Calculated properties

We ran DFT-r2SCAN on Na₄LiCe₃S₈ (space group R3̄m) and found that its magnetic polarization J is 0.031 T and its degree of spin polarisation at the Fermi energy is 100 %. When Rb₂Co₃F₈ (space group C2/m) is calculated with r2SCAN+U, the magnetic polarization J is 0.49 T.